Simulation summary

Q: What does DFT-PBEsol give for the yttrium titanium aluminum nitride YTi₂AlN₄ in P4̄2m?
A: The ΔE_f is -1.36 eV atom⁻¹.